Compound	Theory	Remark	φBn [eV]	φBp [eV]
NbAs2(001) (C2/m) on top of HfGeTe4(010) (Cmc2_1)	r2SCAN+rVV10 with HSE06 band edges	this method failed a lab check: a barrier's change between two metals on one substrate	0.36	0.30